Computed values

When SrCaRh2O2 [Pmmm] (2 + 2 superlattice) is calculated with r²SCAN, the mean distance from Sr to its 4 nearest neighbours is 2.617 Å.